First-principles data

Within GGA-PBEsol, SrRh2Sn2 (space group I4/mmm) is found to have an ab-plane ρ × λ of 24.18 10⁻¹⁶ Ω m², a ρ$_{0λ}$ along c of 16.76 10⁻¹⁶ Ω m², a VRH Poisson's ratio of 0.306, a v$_{L}$ (polycrystal) of 4.162 km/s, a transverse acoustic velocity v$_{T}$ in polycrystalline form of 2.199 km/s and a Debye characteristic temperature from elastic data of 260.8 K.